We ran PBE0-D3(BJ)/SMD//B3LYP-D4 on the aqueous cleavage of the Si-Si bond of SiH-Si at a corner of a ten-atom cage cut from silicon and capped with H, as on a (111) face (a cluster model of silicon) by water (associative reaction in pure water with 3 more waters included explicitly) (remark: this method missed its lab check; in ωB97M-V/SMD it lies below a neighboring minimum, so is no barrier from that side) and found that its first transition-state Gibbs energy referenced to infinitely separated reactants (silicon–oxygen bond formation and 2 hydrogen transfers, 25 °C) is 108.5 kJ mol⁻¹ and its Gibbs free energy of TS3 (2 H transfers) relative to the separated reactants at 25 °C is 121.5 kJ mol⁻¹.